Computed values

Sr2InNbO6 (space group P21/c), 600 K; r²SCAN; κL: 2.1 W m⁻¹ K⁻¹; isotope-pure lattice thermal conductivity (LTC): 2.1 W m⁻¹ K⁻¹; lattice thermal conductivity at a grain size of 100 nm: 1.9 W m⁻¹ K⁻¹; lattice thermal diffusivity: 0.72 mm²/s; heat capacity at constant volume (Cv): 2.91 MJ/(m³ K); heat-capacity-weighted anharmonic linewidth-to-frequency ratio in percent: 7.1